Q: What does HSE06 on r²SCAN geometries give for interstitial Na at the perfect screw dislocation in Si (silicon) in No. 227 (Burgers vector 1/2⟨110⟩, line along ⟨110⟩, core structure: glide set, reconstructed with a double period, one defect per 15.4 Å of line) (remark: not checked against measurements)?
A: The equilibrium charge state q at the dislocation core for E_F = E_VBM + E_g/2 is 1 e and the ground-state charge of the defect in bulk material away from the dislocation, E_F at the middle of the band gap is 1 e.